Computed values

* Si(100)-(2×1), with one Cl on each dimer atom, then modified (Cl replaced by F: 1.7 per nm²), recoil ejection of F from the surface, kick along the outward normal to the F atom, which has 1 F-Si bond to the surface and lies 0.44 Å below the highest atom, 1.18 nm² cell at 0 K: r²SCAN molecular dynamics (remark: this method missed its lab check on differences between elements' cohesive energies; from the kinematics of one elastic head-on hit from behind, so not a sputtering threshold) lowest helium-ion bombardment energy capable of producing the threshold recoil 11.7 eV, lowest neon-ion bombardment energy capable of producing the threshold recoil 6.74 eV, lowest argon-ion bombardment energy capable of producing the threshold recoil 7.71 eV, lowest krypton-ion bombardment energy capable of producing the threshold recoil 11.2 eV, lowest xenon-ion bombardment energy capable of producing the threshold recoil 15.3 eV, minimum electron kinetic energy needed to reach the recoil threshold 55.3 keV